Calculated properties

We ran DFT-LDA on ZrOS [P-4m2] (at 15 GPa) and found that its computed band-gap energy is 1.85 eV. When monoclinic La1 O3 Y1 [#12] (biaxial ε∥ = -2%, (001) plane) is calculated with GGA-PBEsol, the computed band-gap energy is 3.83 eV. When monoclinic Pb7 S1 Se3 Te3 [#8] (under +4.5% shear between [100] and [010]) is calculated with DFT-LDA (remark: doubtful: the cells may differ in a second way, such as a distortion that only some of them made, so their differences needn't come from the stated change), the computed band-gap energy is 0.19 eV. When trigonal Ge1 Si5 Sn2 [#156] is calculated with optB88-vdW, the computed band-gap energy is 0.00 eV. When orthorhombic Mo1 O4 Si1 [#65] is calculated with DFT-LDA, the computed band-gap energy is 0.00 eV. When trigonal Ga4 S1 Se2 Te1 [#156] (biaxial ε∥ = -1.5%, (0001) plane) is calculated with HSE, the computed band-gap energy is 1.27 eV. When trigonal Al1 Ga1 In2 P4 [#156] is calculated with HSE06@PBE, the computed band-gap energy is 1.39 eV. Experiment gives Al0.25Ga0.25In0.5P (alloy, F-43m) a band gap of 2.25 eV (disordered alloy, at direct-indirect crossover composition). We ran GGA-PBEsol on GaB2N3 [Imm2] (-0.8% biaxial strain in the (001) plane) and found that its computed band-gap energy is 2.68 eV. When rhombohedral Li2 Nb1 O6 Ta1 [#146] is calculated with HSE, the computed band-gap energy is 5.02 eV. When orthorhombic Ag1 Na1 Te1 [#62] (at p = 8 GPa) is calculated with HSE06@PBE, the computed band-gap energy is 1.48 eV. We ran GGA-PBEsol on monoclinic Mn3 S1 Se2 [#12] and found that its computed band-gap energy is 0.36 eV. When tetragonal BaFe2As2 [#139] (+2% strain applied along the [110] axis) is calculated with GGA-PBE (remark: doubtful), the computed band-gap energy is 0.00 eV. In the lab, unstrained BaFe2As2 (phase not stated) shows a band gap of 0 eV (a metal, no gap). We ran HSE06@PBE on hexagonal Al1 In1 O3 [#194] and found that its computed band-gap energy is 3.99 eV. We ran HSE06@PBE on rhombohedral Cs2 O6 S2 Zn1 [#166] and found that its computed band-gap energy is 5.48 eV. When delafossite CuInO2 (-3% strain applied along the [0001] axis) is calculated with GW (G₀W₀@PBE), the computed band-gap energy is 1.47 eV. When cubic Cs1 F3 Sn1 [#221] is calculated with DFT-LDA, the computed band-gap energy is 1.05 eV. When monoclinic As3 Ga5 P1 Sb1 [#8] (in the unit cell of In5PAs3Sb) is calculated with HSE (remark: doubtful: the step to a band edge, which was taken from another method's bands, may not hold here), the computed band-gap energy is 0.00 eV. When ZnHgSSe [P3m1] (at 1.5 GPa) is calculated with GGA-PBE, the computed band-gap energy is 0.25 eV. When wurtzite CdSe [P63mc] (-2% uniaxial strain along [0001]) is calculated with PBEsol0, the computed band-gap energy is 1.95 eV. Experimentally, unstrained CdSe (hexagonal, P63mc) has a band gap of 1.8 eV. We ran WC on monoclinic Al4 Co2 Pt1 [#8] (in the unit cell of Co2NiAl4) and found that its computed band-gap energy is 0.00 eV. We ran GGA-PBEsol on PdCoSi4 [P4/mmm] (+2.25% biaxial strain in the (001) plane) and found that its computed band-gap energy is 0.00 eV. When Zr3TiS8 [Pmm2] is calculated with PBE+U, the computed band-gap energy is 0.67 eV. We ran HSE06@PBE on Cd2Bi2S4IBr [Cm] (+3.6% biaxial strain in the (001) plane) and found that its computed band-gap energy is 2.35 eV. When trigonal Cr1 Mo1 N2 [#164] (biaxial ε∥ = -0.75%, (11-20) plane) is calculated with GGA-PBE (remark: doubtful), the computed band-gap energy is 0.00 eV.